{"formula": "tetragonal PrCuSb2", "sg": "P4/nmm, #129", "case": "(100) facet, 4.3 Å film", "xc": "r2SCAN meta-GGA", "DOS near EF (about ±0.2 eV) [states/eV per atom]": 0.743, "spin polarization near EF [%]": 56.16, "maximum local spin moment [μ_B]": 2.209}
{"formula": "Sc2RuCo", "sg": "P4/mmm", "xc": "optB86b-vdW", "DOS near EF (about ±0.2 eV) [states/eV per atom]": 0.625}
{"formula": "Zr2NbAg", "case": "(110) surface slab, about 7 Å thick, with Li for the outermost Ag", "xc": "DFT (PBEsol)", "DOS near EF (about ±0.2 eV) [states/eV per atom]": 1.372}
{"formula": "rhombohedral Cu2MoCl6", "sg": "R-3, #148", "case": "two-dimensional (2D) nanosheet, 2 layers", "xc": "MS-B86bl", "DOS near EF (about ±0.2 eV) [states/eV per atom]": 0.512, "spin polarization near EF [%]": 99.83, "maximum local spin moment [μ_B]": 2.015}
{"formula": "Hf3Ru2Pd", "case": "(101) surface slab, about 12 Å thick ({310} on the underlying cubic axes), with Os for the outermost Ru", "xc": "HSE12s", "DOS near EF (about ±0.2 eV) [states/eV per atom]": 0.500}
{"formula": "cubic UGe3", "sg": "Pm-3m, #221", "xc": "r2SCAN meta-GGA", "DOS near EF (about ±0.2 eV) [states/eV per atom]": 0.840, "average Fermi velocity [10⁵ m/s]": 3.401}
{"formula": "tetragonal Nb5Pt4Cu", "sg": "P4/mmm, #123", "xc": "DFT (PBEsol)", "remark": "doubtful", "DOS near EF (about ±0.2 eV) [states/eV per atom]": 0.704}
{"formula": "tetragonal Pt2Pd3Cu", "sg": "P4/mmm, #123", "xc": "TASK", "DOS near EF (about ±0.2 eV) [states/eV per atom]": 1.396}
{"formula": "orthorhombic FeCoNi3", "sg": "Cmcm, #63", "xc": "DFT-LDA", "DOS near EF (about ±0.2 eV) [states/eV per atom]": 0.986, "spin polarization near EF [%]": -67.14, "maximum local spin moment [μ_B]": 2.677}
{"formula": "cubic ScIrCoSn", "sg": "F-43m, #216", "xc": "HSE06 hybrid DFT", "DOS near EF (about ±0.2 eV) [states/eV per atom]": 0.287, "spin polarization near EF [%]": 49.03, "maximum local spin moment [μ_B]": 1.662}
{"formula": "tetragonal CrPd8", "sg": "I4/mmm, #139", "case": "(100) facet, 8.2 Å film", "xc": "r2SCAN meta-GGA", "remark": "not the ground state", "DOS near EF (about ±0.2 eV) [states/eV per atom]": 1.573, "spin polarization near EF [%]": 48.39, "maximum local spin moment [μ_B]": 3.376}
{"formula": "monoclinic MgPt2Si2", "sg": "C2/m, #12", "case": "(010) facet, 6.8 Å film", "xc": "r2SCAN+SOC", "DOS near EF (about ±0.2 eV) [states/eV per atom]": 0.452}